Simulation summary

hexagonal MgYbGa4 (space group P-6m2), (11-20) face, film thickness 4.4 Å by r²SCAN (remark: doubtful: the cells may differ in a second way, such as a distortion that only some of them made, so their differences needn't come from the stated change) => work function φ 3.94 eV
PdNiF2 (space group R-3m), (11-20) surface, 7.1 Å film by r²SCAN (remark: doubtful) => work function φ 4.03 eV
rhombohedral Sc4RhAu2Ag (space group R-3m), (10-10) face, film thickness 4.1 Å by GGA-PBEsol => work function φ 3.30 eV
tetragonal Zr3Ti2Ag (space group P4/mmm), (110) face, film thickness 8.7 Å by GGA-PBEsol => work function φ 3.92 eV